Calculated properties

Formula; Space group; Case; Method; Result
Sb₂S₂Se; No. 160; substitutional chlorine impurity at the selenium site (Cl_{Se}), on 1 of 7 sublattice sites; rev-vdW-DF2; substitution energy E_sub -0.22 eV
Ni₆Zn₂C; No. 225; neutral nickel-on-zinc antisite (Ni_{Zn}), cell size N_atoms = 36; HSE06; "electronic DOS in a window of about ±0.4 eV centered on the Fermi energy 0.237 states/eV per atom; spin polarisation in the vicinity of the Fermi level -29.13 %; M_tot per cell 2.07 Bohr magnetons; max. atomic spin moment m_s 1.301 Bohr magnetons"